Q: What does r2SCAN with spin-orbit coupling give for BaFe3NiP12 (R-3)?
A: The distance between the Fermi level and the nearest Weyl or Dirac point by r2SCAN is 0.03 eV and the separation of the Weyl points nearest the Fermi level by r2SCAN is 0.00 Å⁻¹.